Computed values

- MoCuO4 in P-1: r2SCAN+U volumetric mass density 4.84 g/cm3, E_hull (compound itself excluded from the hull) 17 meV per atom
- MnLiNa2F5 in Ima2: r2SCAN+U volumetric mass density 3.02 g/cm3, E_hull (compound itself excluded from the hull) 49 meV per atom
- RaHfSe3 in C2/m: r2SCAN+rVV10 volumetric mass density 7.34 g/cm3, E_hull (compound itself excluded from the hull) -17 meV per atom, E_coh 5.18 eV per atom
- BaMgTe2O6 in Pa-3: r²SCAN volumetric mass density 4.82 g/cm3, E_hull (compound itself excluded from the hull) 148 meV per atom, E_coh 4.39 eV per atom
- Sc2BiTe3 in P-3m1: r2SCAN+D4 volumetric mass density 6.00 g/cm3, E_hull (compound itself excluded from the hull) 59 meV per atom, electronic DOS g(EF) 0.16 per eV per atom
- Cd3Cu6Sb4Se12 in R3: r²SCAN volumetric mass density 5.73 g/cm3, E_hull (compound itself excluded from the hull) 16 meV per atom, E_coh 3.03 eV per atom
- Pd3Mn in I4/mmm: r²SCAN volumetric mass density 10.39 g/cm3, E_hull (compound itself excluded from the hull) 15 meV per atom, E_coh 4.23 eV per atom, electronic DOS g(EF) 0.65 per eV per atom
- As2Te3 in P21/c: r2SCAN+rVV10 volumetric mass density 5.73 g/cm3, E_hull (compound itself excluded from the hull) 23 meV per atom, E_coh 2.71 eV per atom; vs expt.: density 6.1 g/cm³; As2Te3 (C2/m): cohesive energy 2.64 eV per atom (heats of formation)
- Tm2BiO2 in I4/mmm: r²SCAN volumetric mass density 10.03 g/cm3, E_hull (compound itself excluded from the hull) -69 meV per atom, electronic DOS g(EF) 0.11 per eV per atom
- AlBeAsTe in R3m: r²SCAN volumetric mass density 4.34 g/cm3, E_coh 3.66 eV per atom
- scheelite-type WBaO4 in I41/a: r2SCAN+U volumetric mass density 6.33 g/cm3, E_hull (compound itself excluded from the hull) -86 meV per atom; vs expt.: density 6.35 g/cm³ (tetragonal)
- B6P in R-3m: r²SCAN volumetric mass density 2.61 g/cm3, E_hull (compound itself excluded from the hull) -188 meV per atom, E_coh 6.09 eV per atom; vs expt.: density 2.6 g/cm³ (crystal or theoretical maximum density)
- Be4Te3S in I-42m: r2SCAN+rVV10 volumetric mass density 4.65 g/cm3, E_hull (compound itself excluded from the hull) 51 meV per atom, E_coh 3.87 eV per atom
- HgSnAs2 in I-42d: r2SCAN+rVV10 volumetric mass density 6.93 g/cm3, E_hull (compound itself excluded from the hull) 18 meV per atom, E_coh 2.62 eV per atom, electronic DOS g(EF) 0.01 per eV per atom
- Ba3BiN in R-3m: r2SCAN+rVV10 volumetric mass density 6.27 g/cm3, E_hull (compound itself excluded from the hull) 17 meV per atom, E_coh 3.87 eV per atom
- Al2Cu6Si in Immm: r²SCAN volumetric mass density 7.05 g/cm3, E_hull (compound itself excluded from the hull) 60 meV per atom, E_coh 4.04 eV per atom, electronic DOS g(EF) 0.24 per eV per atom
- Tc3Mo3InSe8 in R3: r2SCAN+rVV10 volumetric mass density 7.06 g/cm3, E_hull (compound itself excluded from the hull) 12 meV per atom, E_coh 4.77 eV per atom
- Bi2SmCa in R-3m: GGA-PBEsol volumetric mass density 7.78 g/cm3, electronic DOS g(EF) 0.66 per eV per atom
- rhombohedral MoLu6O12: r²SCAN volumetric mass density 9.11 g/cm3, E_hull (compound itself excluded from the hull) 1 meV per atom, E_coh 6.94 eV per atom
- RuB3 in P-6m2: r²SCAN volumetric mass density 6.74 g/cm3, E_hull (compound itself excluded from the hull) 72 meV per atom, E_coh 6.38 eV per atom, electronic DOS g(EF) 0.56 per eV per atom
- CdF2 in P42/mnm: r²SCAN volumetric mass density 5.45 g/cm3, E_hull (compound itself excluded from the hull) 47 meV per atom, E_coh 3.36 eV per atom; vs expt.: CdF2 (Fm-3m): density 6.33 g/cm³ (298 K), cohesive energy 229.8 kcal/mol
- KSrPb2Hf2TiTaS12 in Pm: r²SCAN volumetric mass density 5.44 g/cm3, E_hull (compound itself excluded from the hull) 28 meV per atom, E_coh 4.92 eV per atom
- MgBe13Te14 in P3: r²SCAN volumetric mass density 4.90 g/cm3, E_hull (compound itself excluded from the hull) 23 meV per atom, E_coh 3.45 eV per atom
- WHfCs2B2O9 in C2221: r²SCAN volumetric mass density 4.75 g/cm3, E_hull (compound itself excluded from the hull) 26 meV per atom, E_coh 6.31 eV per atom